Compound; Space group; System; Method; Remark; Substitutional energy [eV]
GeSiCSn; P3m1; As substituting for Sn, 1 in 9; GGA-PBEsol; -; 1.48
tetragonal tungsten silicide; -; Sn-for-Si substitution, 1 in 18; rSCAN; doubtful: it includes the strain energy of another functional's geometry; 2.29
Mg6GaSb; Pmm2; Bi-for-Sb substitution, 1 in 4; PBE+D4; doubtful: it includes the strain energy of another functional's geometry; 0.23
TiCrC2; R-3m; Mo-for-Cr substitution, 1 in 7; r²SCAN; -; -0.51
HfTaNb4N6; Pm; O-for-N substitution (next to 1 Hf, 3 Nb and 2 Ta), 1 in 12; GGA-PBEsol; -; -0.76
hR6-calcium disilicide; -; Sr-for-Ca substitution, 1 in 8; MACE-MPA-0 (machine-learned potential); -; 0.16
CuAu-I GaAlAs2; -; Se-for-As substitution, 1 in 16; SevenNet-0 (machine-learned potential); -; -0.38
wurtzite CdS; P63mc; Br substituting for S, 1 in 24; GGA-PBEsol; -; 0.73
Pt2Si; P31m; Sb substituting for Si (9-fold site), 1 in 9; GGA-PBE; doubtful: it includes the strain energy of another functional's geometry; 2.46
ThCr2Si2-type BaRh2As2; I4/mmm; P-for-As substitution, 1 in 10; GGA-PBEsol; -; -0.50
Ba3LaAs2; C2/m; Cd-for-As substitution, 1 in 10; GGA-PBEsol; -; 2.79
rock salt lead monoselenide; -; P-for-Se substitution, 1 in 16; GGA-PBE; -; 1.88